Calculated properties

Q: What does rev-vdW-DF2 give for SiH3OCH3 adsorbed on Si-terminated NbSi2(10-12) (remark: this method missed its lab check on binding energies; some starts fell apart, so it may be short-lived)?
A: The adsorption free energy in the harmonic approximation at 200 °C and 10 Pa is 0.18 eV, the adsorption free energy in the harmonic approximation at 300 °C and 10 Pa is 0.47 eV and the adsorption free energy in the harmonic approximation at 400 °C and 10 Pa is 0.75 eV.